{"compound": "Mg2PAt", "space_group": "I-42d", "method": "DFT-PBEsol", "ε_s": 10.1}
{"compound": "B2 AgY", "method": "DFT (LDA)", "density of states N(E) averaged over approximately E_F ± 0.4 eV [states/eV per atom]": 0.799}
{"compound": "Al2InP3", "space_group": "Imm2", "system": "+2.4% biaxial strain in the (001) plane", "method": "DFT-r2SCAN", "cell volume per atom [Å3/atom]": 22.5}
{"compound": "BiAuS2", "space_group": "R-3m", "system": "+1.5% biaxial strain in the (0001) plane", "method": "WC", "cell volume per atom [Å3/atom]": 29.2}
{"compound": "Fe3Si", "space_group": "Fm-3m", "system": "-2.4% uniaxial strain along [001], other dimensions held", "method": "MVS", "net magnetization [μ_B/atom]": 1.75, "experiment": "unstrained Fe3Si (D0_3, Fm-3m): saturation moment per atom = 1.15 μB (polycrystal, 300 K, MPMS magnetometry)"}
{"compound": "SnFe2Ge", "space_group": "Immm", "method": "PBEsol+DMFT", "largest long-lived d-shell local moment in the paramagnetic state [μ_B]": 0.351, "largest unscreened (instantaneous) d-shell local moment [μ_B]": 1.730, "ratio of the quasiparticle effective mass to the band mass": 1.646}
{"compound": "InAgLaSr", "space_group": "F-43m", "method": "vdW-DF-cx", "E_form [eV per atom]": -0.38}
{"compound": "Au2AgZn", "space_group": "Pm", "method": "PET-OMAD-S (machine-learned potential)", "B_0 [GPa]": 135}
{"compound": "Hg4ZnBeTeSe5", "space_group": "Cm", "method": "SevenNet-0 (machine-learned potential)", "G_Hill [GPa]": 13.71, "VRH Young's modulus [GPa]": 37.34, "largest normal-mode wavenumber at the simulation cell's Brillouin-zone center [cm^-1]": 449.5, "ΔE_mix vs. Cm Be2Hg4TeSe5 and Cm Zn2Hg4TeSe5 [meV/atom]": 4.611, "Poisson's ratio from the Hill-averaged bulk and shear moduli": 0.362, "polycrystalline longitudinal sound velocity [km/s]": 3.015}
{"compound": "TiV4W", "space_group": "F-43m", "method": "DFT-r2SCAN", "lattice parameter a [angstrom]": 6.999, "D_calc [g/cm^3]": 8.437, "mean nearest-neighbour (NN) spacing [angstrom]": 2.613, "distance from titanium to the closest atom in its first coordination shell [angstrom]": 2.901, "first-shell Ti bond distance (max.) [angstrom]": 3.031}
{"compound": "SnGeC3Si", "space_group": "Cm", "method": "DFT-r2SCAN", "mean C–neighbor distance (4 nearest neighbors) [angstrom]": 1.915}
{"compound": "Cs2AgYCl6", "space_group": "Fm-3m", "method": "DFT-PBEsol", "cell volume per atom [Å3/atom]": 29.5}